Calculated properties

formula & symmetry & system & method & remark & result & experiment \\
\hline
Ge₆S₅Se & P3̄m1 & - & r2SCAN+SOC & doubtful: the gap is so narrow that the bands may be crossed or inverted & computed minimum vertical band gap 0.060 eV & - \\
InGaAlSb3 & Cc & - & HSE06 & - & computed minimum vertical band gap 1.000 eV & - \\
AgCuAl₂Te₄ & I4̄ & +3% biaxial strain parallel to (100), zero out-of-plane strain & GW (G₀W₀@HSE06) & - & computed minimum vertical band gap 2.025 eV & - \\
NaCl-type BaO & - & uniaxial strain ε = +2.4% along [001] & HSE06 & - & computed minimum vertical band gap 3.252 eV; energy difference ΔE with respect to the unstrained lattice 3.335 meV per atom; applied uniaxial stress (σ > 0 for tension) 2.020 GPa & unstrained BaO (NaCl type, Fm-3m): smallest direct gap 3.98 eV (single crystal, 2 K, direct gap at X point) \\
ordered Ga₀.₅Al₀.₅BP₂ & Amm2 & cell parameters taken from GaAlB₂As₄ & HSEsol & - & computed minimum vertical band gap 1.714 eV & - \\
Cs2K2BeSb2 & R-3m & - & RS-DDH & - & computed minimum vertical band gap 1.922 eV & - \\
Hf4PdPt3Ge4 & P-43m & - & PBEsol & - & computed minimum vertical band gap 0.904 eV & - \\
TiSe2Cl2 & P-1 & on the lattice of ZrSe2Cl2 & HSE06+D3 & - & computed minimum vertical band gap 1.883 eV & - \\
Au₂AsPO₈ & C2 & uniaxial strain ε = +2.4% along [010] & DD-RSH-CAM & - & computed minimum vertical band gap 5.412 eV & - \\
LiAgGa₂S₄ & I4̄2m & - & HISS & - & computed minimum vertical band gap 3.182 eV & - \\
ordered In₀.₇₅Al₀.₂₅P₀.₇₅As₀.₂₅ & Amm2 & biaxially strained by -2.4% in the (010) plane & HSE06 & - & computed minimum vertical band gap 1.632 eV & - \\
BeSiSb2 & I-42d & - & LDA & - & computed minimum vertical band gap 0.723 eV & - \\